Calculated properties

Formula & Symmetry & Theory & Result \\
\hline
tetragonal NaZnAs & P4/nmm, #129 & DFT-r2SCAN & energy of formation -0.54 eV per atom \\
cubic TiMn7Ni8As8 & F-43m, #216 & DFT-r2SCAN & energy of formation -0.47 eV per atom \\
triclinic Fe9Sn & P-1, #2 & DFT-r2SCAN & energy of formation 0.03 eV per atom \\
rhombohedral Bi2Cu2Se5 & R-3m, #166 & r2SCAN+rVV10 & density 6.98 g/cm³ \\